First-principles data

Calculations on gaseous Ni(CO)2(CNMe) (name: dicarbonyl(methyl isocyanide)nickel) with G0W0@ωB97X-D3(BJ)//ωB97X-D3(BJ) (remark: not checked against measurements) yield an EB of occupied level 13 (numbered from the HOMO, degenerate levels grouped) of 18.5 eV, an EB of occupied level 14 (numbered from the HOMO, degenerate levels grouped) of 18.9 eV, an EB of occupied level 15 (numbered from the HOMO, degenerate levels grouped) of 25.3 eV, an EB of occupied level 16 (numbered from the HOMO, degenerate levels grouped) of 30.2 eV and an EB of occupied level 17 (numbered from the HOMO, degenerate levels grouped) of 34.2 eV.